{"compound": "bare InN(10-10) surface", "system": "reaction Mg(C5H5)2(g) → MgC5H5* + C5H5* (dissociative adsorption; MgC5H5 goes to the N atom and C5H5 to the In atom) at two bonded surface atoms (bare In and bare N), surface cell area 1.61 nm²", "method": "HSE06-D3(BJ)//r2SCAN+rVV10", "remark": "r2SCAN+rVV10 missed its lab check on barriers; a higher saddle may lie on the way; the saddle covers only a later part of the step; the saddle covers only part of the step; the saddle may be that of another motion", "reverse activation energy from an intermediate [eV]": 0.12}
{"compound": "amorphous Si3N4 surface terminated with 4.3 NH2 and 4.3 NH per nm²", "system": "etch step (*N)3Si(NH2) + HF(g) → (*N)2SiF(NH2) + *NH (HF breaking the Si-N back bond), Si center with Si-N distances of 1.73, 1.73, 1.79 and 1.79 Å before reaction, 1.79 Å bond cleaved, 1.16 nm² simulation cell", "method": "HSE06-D3(BJ)//r2SCAN+rVV10", "remark": "r2SCAN+rVV10 missed its lab check on barriers; a higher saddle may lie on the way; its edge-sharing tetrahedra may be unusually reactive; one patch of a glass that a learned potential made; one site of one small amorphous model; the product has a lower form; the surface is metastable, as it has a lower form", "activation energy of the reverse reaction [eV]": 1.72}
{"compound": "Si0.5Ge0.5(100)-(2×1), with one H on each dimer atom", "system": "etch step (*Ge)2(*SiH)Ge• + IF5(g) → (*Ge)2(*SiH)GeF + IF4(g) (the dangling bond taking F from IF5), 1.22 nm² cell", "method": "HSE06-D3(BJ)//r2SCAN+rVV10", "remark": "this method missed its lab check on barriers; a barrierless path may exist; one random arrangement of the alloy; other bonds change too; semilocal DFT tends to lower or remove radicals' barriers", "activation energy of the reverse reaction starting from the adsorbed products [eV]": 2.43, "overall E_a (max. rise from any state to a later one, incl. desorption) [eV]": 1.75}
{"compound": "α-cristobalite SiO2(101) at a hydroxyl coverage of 4.9 nm⁻² (one OH per silanol Si)", "system": "reaction O-In(NMe2)2* + NH3 → O-In(NH2)(NMe2)* + HNMe2 (co-reactant's ligand exchange; following O-H* + In(NMe2)3 → O-In(NMe2)2* + HNMe2; the grafted In is bonded to one O and one OH of the surface), 1.63 nm² surface cell", "method": "rev-vdW-DF2//r2SCAN+rVV10", "remark": "r2SCAN+rVV10 missed its lab check on barriers; a barrierless path may exist; a higher saddle may lie on the way; a lower path may exist; the saddle covers only a later part of the step; the saddle covers only part of the step; the starting surface has a lower form", "reverse barrier height measured from the adsorbed product state [eV]": 0.06}
{"compound": "clean (110) surface of InP", "system": "reaction In(CH3)3(g) → In(CH3)2* + CH3* (dissociative adsorption; In(CH3)2 goes to the P atom and CH3 to the In atom) at two top atoms that face each other across a trough (bare In and bare P), 1.47 nm² surface cell", "method": "HSE06-D3(BJ)//r2SCAN+rVV10", "remark": "r2SCAN+rVV10 missed its lab check on barriers; a barrierless path may exist; a higher saddle may lie on the way; a lower path may exist; the saddle covers only a later part of the step; the saddle covers only part of the step; the saddle may be that of another motion", "reverse barrier height [eV]": 0.06}
{"compound": "aminated monoclinic HfO2 (001), bearing 3.8 bridging NH2 per nm² and 3.8 bridging OH per nm²", "system": "etch step *Hf + *OH + HF(g) + H2O(g) → *Hf-F + H2O(g) + H2O(g) (HF turning OH into H2O, with H2O as the proton's relay), surface unit cell of 1.06 nm²", "method": "ωB97M-V//r2SCAN+rVV10", "remark": "not checked against measurements; a barrierless path may exist; other bonds change too; the path doesn't form the gaseous product; the surface is metastable, as it has a lower form", "activation energy of the reverse reaction, measured from the adsorbed products [eV]": 1.06}
{"compound": "a Ga dangling bond (backed by three N) near the interface of Al2O3 on Al0.25Ga0.75N(0001)", "system": "0.9 Å into the Al0.25Ga0.75N from interface 1, the Ga face, (0001), of Al0.25Ga0.75N against Al2O3, total charge 0, reaction: among the atoms of Ga-F + H2O, a step that breaks Ga-F, O-Al, Al-F and O-H and forms O-H, Al-O and Al-F", "method": "RPBE", "remark": "one path at one site in one model; a more direct path may be much lower; not checked against measurements", "activation energy of the reverse reaction [eV]": 1.05}
{"compound": "bare Pt(111) facet", "system": "reaction AlMe3 → AlMe2* + Me* (dissociative adsorption), surface cell area 1.07 nm²", "method": "r2SCAN+rVV10", "remark": "this method missed its lab check on barriers; a higher saddle may lie on the way; its electronic state is in doubt; other bonds change too; the saddle covers only a later part of the step; the saddle covers only part of the step", "reverse reaction barrier [eV]": 0.79}
{"compound": "near-interface Si dangling bond with Si-Ge, Si-O and Si-Si back bonds in the stack of SiO2 on Si0.5Ge0.5(001) biaxially strained to match Si", "system": "0.7 Å into the Si0.5Ge0.5 from interface 2, total charge 0, reaction: Si• + H2O → Si-OH + H", "method": "DFT (r2SCAN)", "remark": "one path at one site in one model; the released atom ends up bonded, not free; the bonds that change differ from those named; only one step of a longer route, starting from an intermediate; not checked against measurements", "activation energy of the reverse reaction [eV]": 0.83}
{"compound": "otherwise clean Si(001)-2×1", "system": "reaction CH2* → CH* + H* (decomposition of an adsorbed fragment; the group's H moves to a surface Si atom that is two bonds from its site) bridging the two atoms of one dimer (Si and Si), 2.36 nm² cell", "method": "r2SCAN+rVV10", "remark": "this method missed its lab check on barriers", "reverse reaction barrier [eV]": 1.46}
{"compound": "Ga DB backed by three As atoms near the In0.5Ga0.5As(110)/Al2O3 interface", "system": "1.2 Å into the In0.5Ga0.5As from interface 1, the upper (110) face of In0.5Ga0.5As against Al2O3, total charge +1, reaction: Ga-H + H on an anion → bare Ga + H2", "method": "DFT (r2SCAN)", "remark": "one path at one site in one model; an end point may not be fully relaxed; the products have a lower arrangement; not checked against measurements", "activation energy of the reverse reaction [eV]": 0.15, "reaction energy, ΔE [eV]": 1.01}
{"compound": "fivefold site on the (100) surface of ScF3", "system": "ligand transfer F* + BCl3 → Cl* + BFCl2, which hands Cl to a top Sc atom (originally bonded to 5 F; already with 2 Cl in place of as many F), surface unit cell of 1.62 nm²", "method": "r2SCAN+rVV10", "remark": "this method missed its lab check on barriers; a higher saddle may lie on the way; other bonds change too; the saddle covers only a later part of the step; the saddle covers only part of the step", "activation energy of the reverse reaction, measured from the adsorbed products [eV]": 0.95}
{"compound": "hydroxylated ZrO2(-111) (monoclinic) with 2.3 terminal OH, 2.3 bridging OH and 2.3 H2O per square nanometre", "system": "reaction O-H* + Hf(NEtMe)4 → O-Hf(NEtMe)3* + HNEtMe (first ligand exchange), surface cell area 1.33 nm²", "method": "HSE06-D3(BJ)//r2SCAN+rVV10", "remark": "r2SCAN+rVV10 missed its lab check on barriers; a higher saddle may lie on the way; the saddle covers only a later part of the step; the saddle covers only part of the step", "reverse reaction barrier relative to the adsorbed product state [eV]": 0.66}
{"compound": "oxygen monovacancy in the near-interface region of HfO2/SiO2 on (001) Si0.75Ge0.25 under Si-matched in-plane strain", "system": "0.7 Å into the amorphous SiO2 from interface 1, the upper (001) face of Si0.75Ge0.25 against SiO2, total charge 0, reaction: Si-Si + HF → Si-F + H-Si", "method": "DFT (r2SCAN)", "remark": "one path at one site in one model; the products have a lower arrangement; not checked against measurements", "activation energy of the reverse reaction [eV]": 2.75, "reaction energy, ΔE [eV]": -1.64}
{"compound": "SiO2 layer on Si0.75Ge0.25(110) strained to match silicon in-plane", "system": "Si dangling bond (backed by three Si, a centre of the Pb family) near the interface, 0.7 Å into the Si0.75Ge0.25 from interface 2, total charge 0, reaction: Si• + H2O → Si-OH + H", "method": "RPBE", "remark": "one path at one site in one model; the bonds that change differ from those named; the released atom ends up bonded, not free; the products have a lower arrangement; not checked against measurements", "activation energy of the reverse reaction [eV]": 0.54}
{"compound": "C3≡Si• dangling bond near the SiO2/4H-SiC(1-100) interface", "system": "0.2 Å into the 4H-SiC from interface 1, total charge 0, reaction: Si• + HF → Si-F + H", "method": "DFT (r2SCAN)", "remark": "one path at one site in one model; the released atom ends up bonded, not free; a higher saddle may be missing; the products have a lower arrangement; not checked against measurements", "activation energy of the reverse reaction [eV]": 0.85}
{"compound": "amorphous Al2O3 (bare surface)", "system": "etch step *AlCl + HCl(g) → *AlCl-Cl + H (on 1 Cl) (HCl splitting its H-Cl bond; once the site has reacted with 1 HCl), before the step the site Al has bonds of 1.71, 1.79 and 1.82 (to O) and 2.11 Å (to Cl), 1.11 nm² slab cell", "method": "RPBE//r2SCAN+rVV10", "remark": "not checked against measurements; a lower path may exist; one patch of a glass that a learned potential made; other bonds change too; the product isn't quite the equation's", "activation energy of the reverse reaction [eV]": 0.78}
{"compound": "bare TiN(100)", "system": "reaction RuCp2 → Ru(C5H5)* + C5H5* (dissociative adsorption), 1.16 nm² cell", "method": "RPBE//r2SCAN+rVV10", "remark": "r2SCAN+rVV10 missed its lab check on barriers; a barrierless path may exist; a higher saddle may lie on the way; the saddle covers only a later part of the step; the saddle covers only part of the step", "reverse reaction barrier [eV]": 0.27}
{"compound": "hydroxylated wurtzite ZnO(0001) (5.6 bridging OH nm⁻²)", "system": "reaction O-GaEt2* + H2O → O-GaEt(OH)* + C2H6 (co-reactant's ligand exchange; following O-H* + GaEt3 → O-GaEt2* + C2H6; the grafted Ga is bonded to one O and one OH of the surface), surface cell area 1.08 nm²", "method": "ωB97M-V//r2SCAN+rVV10", "remark": "r2SCAN+rVV10 missed its lab check on barriers; a higher saddle may lie on the way; the barrier may be largely the molecule's release from another site; the polar slab has an unscreened field; the saddle covers only a later part of the step; the saddle covers only part of the step", "reverse reaction barrier relative to the adsorbed product state [eV]": 1.67}
{"compound": "unsaturated bond on a Ge atom bonded to three other Ge atoms, close to the interface of HfO2 on Ge(001)", "system": "0.7 Å into the Ge from interface 2, the lower (001) face of Ge against HfO2, total charge +1, reaction: Ge-H → bare Ge + H in a nearby bond", "method": "DFT (r2SCAN)", "remark": "one path at one site in one model; an end point may not be fully relaxed; the path dips below its end; a carrier stays in the bands, so the reacting atoms have another charge; not checked against measurements", "activation energy of the reverse reaction [eV]": 0.38, "reaction energy, ΔE [eV]": 1.26}
{"compound": "nitrogen vacancy near the interface of (0001)-oriented GaN with HfO2", "system": "6.2 Å into the GaN from interface 2, the N face, (000-1), of GaN against HfO2, total charge +2, reaction: H in the N vacancy → the vacancy + H on a nearby anion", "method": "hybrid DFT (HSE06)", "remark": "one path at one site in one model; an end point may not be fully relaxed; a higher saddle may be missing; the path dips below its end; the products have a lower arrangement; not checked against measurements", "activation energy of the reverse reaction [eV]": 0.86}
{"compound": "bare GaN(10-10)", "system": "reaction WF6 → WF5* + F* (dissociative adsorption), 0.99 nm² cell", "method": "HSE06-D3(BJ)//r2SCAN+rVV10", "remark": "r2SCAN+rVV10 missed its lab check on barriers; a higher saddle may lie on the way; the saddle covers only a later part of the step; the saddle covers only part of the step", "reverse reaction barrier [eV]": 0.08}
{"compound": "regular Si-Ge bond near the interface of SiO2 on Ge(001)", "system": "0.2 Å into the amorphous SiO2 from interface 2, total charge +1, reaction: Si-H-Ge → Si-Ge + H on a nearby anion", "method": "DFT (r2SCAN)", "remark": "one path at one site in one model; an end point may not be fully relaxed; more than one step, with one saddle converged; the path dips below its end; the products have a lower arrangement; not checked against measurements", "activation energy of the reverse reaction [eV]": 0.64}
{"compound": "unbroken Si-O bond near the SiO2-on-Si(001) interface", "system": "0.7 Å into the amorphous SiO2 from interface 1, total charge 0, reaction: among the atoms of Si-O + HF, a step that breaks F-H and forms Si-F and O-H", "method": "r2SCAN+rVV10", "remark": "one path at one site in one model; a more direct path may be much lower; not checked against measurements", "activation energy of the reverse reaction [eV]": 0.40}
{"compound": "an O vacancy near the interface of amorphous Al2O3 on ZnO(11-20)", "system": "5.3 Å into the amorphous Al2O3 from interface 1, total charge +2, reaction: H in the O vacancy + H on a nearby anion → the vacancy + H2", "method": "DFT (r2SCAN)", "remark": "one path at one site in one model; not checked against measurements", "activation energy of the reverse reaction [eV]": 0.84}
{"compound": "dangling orbital on indium coordinated by two P and one O in the vicinity of the interface that Al2O3 forms with the In-terminated (001) surface of InP", "system": "0.4 Å into the InP from interface 2, the lower cation-terminated (001) face of InP against Al2O3, total charge 0, reaction: In• + NH3 → In-NH2 + H", "method": "HISS", "remark": "one path at one site in one model; the released atom ends up bonded, not free; not checked against measurements", "activation energy of the reverse reaction [eV]": 0.91}
{"compound": "regular Al-O bond near the interface of amorphous Al2O3 on monolayer WSe2", "system": "1.8 Å into the amorphous Al2O3 from interface 1, total charge 0, reaction: among the atoms of Al-O + H2, a step that breaks Al-O and H-H and forms Al-H, Al-O and O-H", "method": "HSE06+D3(BJ)", "remark": "one path at one site in one model; a more direct path may be much lower; an end point may not be fully relaxed; the path dips below its end; not checked against measurements", "activation energy of the reverse reaction [eV]": 0.88}
{"compound": "hydroxylated MgO (111) surface carrying 13.1 bridging OH per square nanometre", "system": "reaction OH* + MeSO3H → O3SMe* + H2O (surface group's replacement), surface cell area 0.91 nm²", "method": "RPBE//r2SCAN+rVV10", "remark": "not checked against measurements; a higher saddle may lie on the way; a lower path may exist; the saddle covers only a later part of the step; the saddle covers only part of the step; the saddle may be that of another motion", "reverse reaction barrier, largest minimum-to-saddle-point rise [eV]": 0.23}
{"compound": "hydroxylated bixbyite Y2O3(111), with 3.1 bridging OH per nm²", "system": "etch step *Y + *OH + HF(g) + HF(g) → *Y-F + HF(g) + H2O(g) (HF turning OH into H2O, with a second HF as the proton's relay), surface unit cell of 1.94 nm²", "method": "rev-vdW-DF2//r2SCAN+rVV10", "remark": "not checked against measurements; a barrierless path may exist; a higher saddle may lie on the way; the product is barely a minimum; the saddle covers only a later part of the step; the saddle covers only part of the step; the saddle may be that of another motion", "activation energy of the reverse reaction, measured from the adsorbed products [eV]": 0.02}
{"compound": "Ta(110) with a terrace Cl coverage of 4.9 nm⁻²", "system": "etch step *TaO + *Cl → TaOCl(g) (the Ta is an adatom, and takes Cl from the terrace), surface unit cell of 1.23 nm²", "method": "RPBE//r2SCAN+rVV10", "remark": "not checked against measurements; a higher saddle may lie on the way; other bonds change too", "activation energy of the reverse reaction, measured from the adsorbed products [eV]": 0.46}
{"compound": "an O vacancy near the interface of SiO2 on the polar faces of GaN", "system": "3.0 Å into the amorphous SiO2 from interface 1, the Ga face, (0001), of GaN against SiO2, total charge 0, reaction: among the atoms of Si-Si + a free H atom, a step that breaks Ga-O and forms Si-H", "method": "hybrid DFT (HSE06)", "remark": "one path at one site in one model; a more direct path may be much lower; a doubtful saddle; no saddle lies above both ends; not checked against measurements", "activation energy of the reverse reaction [eV]": 0.65}
{"compound": "bare Ge(100), with buckled dimers (p(2×2))", "system": "reaction ZrCp(NMe2)3 → Zr(C5H5)(NMe2)2* + NMe2* (dissociative adsorption), surface cell area 1.28 nm²", "method": "HSE06-D3(BJ)//r2SCAN+rVV10", "remark": "r2SCAN+rVV10 missed its lab check on barriers; a higher saddle may lie on the way; the saddle covers only a later part of the step; the saddle covers only part of the step", "reverse reaction barrier [eV]": 0.30}